Simulation summary

formula & case & functional & remark & result \\
\hline
(10$\bar{1}$4) surface of MnCl$_2$ & reaction Mn(NH2)2* → Mn vacancy + Mn(NH2)2(g) at a top Mn atom (originally bonded to 5 Cl), 1.58 nm² supercell & ωB97M-V//r2SCAN+rVV10 & not checked against measurements & etch product desorption energy 3.84 eV \\
breakdown of Hf(HCl)(NH)Cl$_2$ already adsorbed on Hf/N-terminated HfN(100) into Hf(NH)Cl$_2$* and HCl* & - & harmonic transition-state theory on r2SCAN+rVV10//rev-vdW-DF2 & the same calculation in rev-vdW-DF2 missed its lab check on barriers; freeing the products takes more than this barrier; a reactant or product has no intact minimum; further bonds break past the saddle & log10 of the rate constant of the forward reaction in s⁻¹ at 200 °C 10.9; log10 of the rate constant of the forward reaction in s⁻¹ at 300 °C 11.2; log10 of the rate constant of the forward reaction in s⁻¹ at 400 °C 11.4 \\